First-principles data

As measured, AlSb (sphalerite, F-43m) has a band gap of 1.58 eV (300 K, indirect). wurtzite AlSb (P63mc) was studied in HSE06@PBE, where its calculated energy band gap equals 1.57 eV.
Li$_{2}$TaPO$_{6}$ (No. 148) was studied in LDA, where its calculated energy band gap equals 3.45 eV.
Within HSE06@PBE, GeSi$_{2}$O$_{6}$ (No. 21) (uniaxial strain ε = -0.8% along [001]) is found to have a calculated energy band gap of 6.38 eV.
ordered Hf$_{0.5}$Ti$_{0.5}$WO$_{4}$ (No. 65) (uniaxial strain ε = +1% along [001]) was studied in WC, where its calculated energy band gap equals 0.00 eV.